Calculated properties

We ran DFT-r2SCAN on lithium niobite (LiNbO2) (-3.6% axial strain along [11-20] at fixed cross-section) and found that its effective mass of electrons is 1.33 mₑ. We ran LAK on Cd4GeSiO8 (P2/m, No. 10) (in the unit cell of Cd4SnSiO8) and found that its effective mass of electrons is 0.19 mₑ. We ran r2SCAN+rVV10 on ZrSSe (P63mc) (on the lattice of SnSSe) and found that its effective mass of electrons is 0.71 mₑ. When Cd3GeS3Te (Amm2) (-4.5% biaxial strain in the (001) plane, other dimensions held) is calculated with DFT-r2SCAN, the effective mass of electrons is 0.35 mₑ. When Al2Si2O7 (Fd-3m, No. 227) (in the unit cell of Sc2Si2O7) is calculated with rSCAN, the effective mass of electrons is 0.35 mₑ. We ran HSE12 on C20H8N2S4 (P21, No. 4) (under 4.5 GPa pressure) and found that its effective mass of electrons is 5.22 mₑ. When CsCdCoH6 (P312) (at 3 GPa) is calculated with MN12-L, the effective mass of electrons is 0.65 mₑ. When CdAlSbSe (R3m, No. 160) is calculated with DFT-r2SCAN, the effective mass of electrons is 0.12 mₑ. We ran DFT-r2SCAN on BeZn3Se4 (P-43m) (+3% uniaxial strain along [001]) and found that its effective mass of electrons is 0.16 mₑ. When LiGeBiS3 (P3m1, No. 156) is calculated with DFT-PBEsol, the effective mass of electrons is 0.29 mₑ. When CIN (Pmmn, No. 59) (under 1.5 GPa pressure) is calculated with rVV10 (remark: doubtful), the effective mass of electrons is 1.77 mₑ. When delafossite AgInO2 (R-3m) (+2.4% shear strain between [11-20] and [0001]) is calculated with BLYP+D3, the effective mass of electrons is 0.28 mₑ.